Task: estimate the r2SCAN result for an In atom (neighbours O at 2.09, 2.13, 2.24, 2.26, 2.27 and 2.29 Å; nearest metal Ga at 3.07 Å; 4.62 Å from the defect) at an O vacancy (charge +1; the missing O was bonded to 3 In; nearest metals In at 1.8 Å, In at 2.3 Å, In at 2.4 Å, Ga at 2.9 Å and Ga at 3.5 Å) in amorphous InGaZnO4 (cooled at 3 K/ps) (remark: a learned potential made the glass; it may ionize in a larger cell; this form is never the stable one in HSE06).
Answer: local s spin magnetization inside the PAW sphere 0.005 electrons, p component of the local spin magnetization in the PAW sphere 0.001 electrons and d spin density integrated over the atom's PAW sphere 0.000 electrons